Calculated properties

Q: What does HSE12s+SOC give for Ni₂LiSi (Fm-3m)?
A: The DOS near EF (about ±0.2 eV) is 0.395 states/eV per atom and the ⟨vF⟩ is 7.424 10⁵ m/s.

Task: estimate the DFT (r2SCAN) result for CuLaCa (Cmcm) (constrained to the CaLaNi lattice).
Answer: average nearest-neighbor distance 3.007 Å and average nearest-neighbor distance at the 9-coordinate Cu site 2.974 Å